{"compound": "4H-silicon carbide", "space_group": "P63mc", "system": "point defect Ca(Si), +1 charge state with 3 unpaired electrons, at the Si k site of the 4H polytype, orientationally averaged, excluding scattering by free carriers", "method": "r2SCAN + T-matrix and Boltzmann transport", "remark": "this method missed its lab check on dopants that give free carriers; the defect's scattering is probably a little low; leaves out scattering by the defect's spin or reorientation", "defect concentration n_d that lowers κ_L by 10% at 300 K [cm⁻³]": 1.4e+18, "defect concentration n_d that lowers κ_L by 50% at 300 K [cm⁻³]": 4.2e+19}
{"compound": "C", "space_group": "Fd-3m", "system": "Be on C's site, charge -2, no free-carrier scattering", "method": "PBEsol (partly with r2SCAN force constants) + T-matrix and Boltzmann transport", "remark": "the same calculation in r2SCAN missed its lab check on dopants that give free carriers; from a small supercell, whose images affect the defect strongly", "defect concentration n_d that lowers κ_L by 10% at 300 K [cm⁻³]": 8.9e+18, "defect concentration n_d that lowers κ_L by 50% at 300 K [cm⁻³]": 1.6e+20}
{"compound": "indium gallium zinc oxide (ZnInGaO4)", "space_group": "R3m", "system": "point defect Ta(Ga), orientationally averaged, ordered configuration, +2 charge state, without scattering by free carriers", "method": "r2SCAN + T-matrix and Boltzmann transport", "remark": "this method missed its lab check on dopants that give free carriers; the defect's scattering is probably a little low; the real, disordered material conducts heat much less well", "defect concentration n_d that lowers κ_L by 10% at 300 K [cm⁻³]": 4.1e+19, "defect concentration n_d that lowers κ_L by 50% at 300 K [cm⁻³]": 7e+20}